## YSc2As3 in I4/mmm
HSE06 results
electronic density of states near the Fermi level (within about 0.2 eV): 0.068 states/eV per atom